We ran optB86b-vdW on a PtS2/CuGaP2Se6 heterostructure (monolayer on polar monolayer) (PtS2(√3×√3)/polar layer(1×1), interlayer twist 30°, polar layer strained to commensurability, its Cu-free face at the interface, its dipole away from the interface) (remark: not checked against measurements; the polarity is only the starting one, as the polar layer doesn't keep both) and found that its valence band offset (PtS2 VBM minus polar-layer VBM) is -0.934 eV, its valence-band maximum (VBM) energy of PtS2 aligned to the vacuum beneath the polar layer is -5.939 eV, its CBO (PtS2 CBM minus polar-layer CBM) is 0.054 eV and its conduction band minimum of PtS2 relative to the vacuum level below the polar layer is -4.285 eV.